Calculated properties

Calculations on a Ga DB backed by three As atoms near the In0.5Ga0.5As(110)/Al2O3 interface (0.8 Å into the In0.5Ga0.5As from interface 2, the lower (110) face of In0.5Ga0.5As against Al2O3, total charge +1, reaction: Ga-H + H in a bond of the channel → bare Ga + H2) with DFT (r2SCAN) (remark: one path at one site in one model; the bonds that change differ from those named; not checked against measurements) yield an energy of the initial configuration referenced to the lone neutral dangling bond, a free H2 molecule and a hole at the In0.5Ga0.5As VBM of -0.65 eV, a transition-state energy relative to an isolated neutral dangling bond, gas-phase H2 and a hole at the valence-band maximum of In0.5Ga0.5As of 0.20 eV and an energy of the reaction end point, taking the isolated charge-neutral dangling bond plus H2(g) plus a hole at the In0.5Ga0.5As VBM as zero of -0.91 eV.